Computed values

We ran r2SCAN on K4FeTe3 (space group C2/m) and found that its volume is 43.3 Å³/atom.
We ran r2SCAN on orthorhombic VMnC (space group P2_12_12, orthorhombic) and found that its energy of formation is -0.29 eV/atom.